the study of a defect (r2SCAN, against HSE06's band edges) predicts that interstitial S in Cu2HgSnTe4 (I-42m) has a defect formation energy at mid-gap under the most favorable growth conditions of 1.76 eV and a formation energy of the interstitial with the Fermi level at midgap, referenced to the pure element of 1.17 eV.

the study of a defect (r2SCAN, against HSE06's band edges) predicts that the point defect Ne_i in 14H-SiC has a defect formation energy at mid-gap under the most favorable growth conditions of 6.35 eV and a formation energy of the interstitial with the Fermi level at midgap, referenced to the pure element of 6.35 eV.

the study of a defect (r2SCAN+rVV10, against HSE06's band edges) predicts that interstitial Zn in PbS3 (P21/m) has a defect formation energy at mid-gap under the most favorable growth conditions of 1.32 eV and a formation energy of the interstitial with the Fermi level at midgap, referenced to the pure element of -0.63 eV.

the study of a defect (r2SCAN, against HSE06's band edges) gives the point defect Pt_Sc in cubic Y3ScO6 (Ia-3, #206) a defect formation energy at mid-gap under the most favorable growth conditions of 1.46 eV.